Computed values

Si(100)-(2×1) with one OH and one H on each dimer, all OH on the same side of the dimer row, after replacing 2.5 OH per nm² by F, reaction OH(surface) + 1/2 F2(g) → F(surface) + 1/2 O2(g) + 1/2 H2(g), periodic surface cell, 1.18 nm² in area / rev-vdW-DF2//r²SCAN+rVV10 (remark: r2SCAN+rVV10 missed its lab check on metals) / mean reaction energy between zero coverage and this coverage -0.62 eV
hydroxylated bixbyite In2O3(111), with 3.4 bridging OH per nm², after replacing 0.6 OH per nm² by F, reaction OH(surface) + 1/2 F2(g) → F(surface) + 1/2 O2(g) + 1/2 H2(g), periodic surface cell, 1.78 nm² in area / r²SCAN+rVV10 (remark: not checked against measurements) / mean reaction energy between zero coverage and this coverage -0.74 eV
bare InP(110) following chlorine adsorption, 16.3 × 10¹⁴ cm⁻² Cl added, reaction HCl(g) → Cl(surface) + 1/2 H2(g), periodic surface cell, 1.47 nm² in area / rev-vdW-DF2//r²SCAN+rVV10 (remark: r2SCAN+rVV10 missed its lab check on metals; a rebuilt layer, which a real surface needn't reach) / mean reaction energy between zero coverage and this coverage -0.60 eV
initially clean, siloxane-terminated α-quartz SiO2(0001) surface after adsorption of 7.0 HCl molecules per nm², reaction HCl(g) → HCl(surface, split or whole), periodic surface cell, 1.44 nm² in area / RPBE//r²SCAN+rVV10 (remark: not checked against measurements; a rebuilt layer, which a real surface needn't reach) / mean reaction energy between zero coverage and this coverage -0.29 eV / mean energy change of the reaction on going from 4.9 nm⁻² to this coverage 0.03 eV